First-principles data

compound & case & theory & result \\
\hline
second transition state in the aqueous cleavage of the Si-O bond of Si(OH)3-OSi(OH)3 (a cluster model of SiO2) by F⁻ with NH4⁺ & 3 further explicit waters, etchant at 1 mol/L, its parts already together, associative path; at this point: Si-O breaks & B3LYP-D4/C-PCM & Si-O distance (bond to the leaving group) 2.338 Å; magnitude of the imaginary frequency 116 cm-1 \\
the fourth transition state in the aqueous cleavage of the Si-O bond of Si(OH)2-O in the ring Si(OH)2O(Si(OH)2O)3 (a cluster model of SiO2) by HF with H3O⁺ & 3 further explicit waters, etchant at 1 mol/L, its parts already together, associative path; at this point: Si-O breaks & B3LYP-D4/C-PCM & Si-O distance (bond to the leaving group) 2.188 Å; magnitude of the imaginary frequency 92 cm-1 \\
second intermediate in the aqueous cleavage of the Si-O bond of Si(OH)3-OHf(OH)3 (a cluster model of a silicate of Hf) by HF & 3 further explicit waters, etchant at 1 mol/L, associative path; at this point: adduct & B3LYP-D4/C-PCM & Si-O distance (bond to the leaving group) 1.803 Å; Si-F distance (new bond) 1.722 Å; angle between the new bond and the bond to the leaving group 180 degrees \\
reaction intermediate for Si–O bond cleavage by HF$_{2}$⁻ in the SiO$_{2}$ cluster model Si(OH)$_{3}$-OSi(OH)$_{3}$ in aqueous solution & 4 further explicit waters, etchant at 1 mol/L, associative path; at this point: adduct & B3LYP-D4/C-PCM & Si-O distance (bond to the leaving group) 1.648 Å; Si-F distance (new bond) 1.761 Å; angle between the new bond and the bond to the leaving group 92 degrees \\